DFT results

In2PAs (Pmm2), neutral missing indium atom (v_In) (site 1 of 5), 32-atom cell
functional: HSE06
theoretical largest energy gap near the Fermi level: 0.323 eV
theoretical occupied-unoccupied gap: 0.000 eV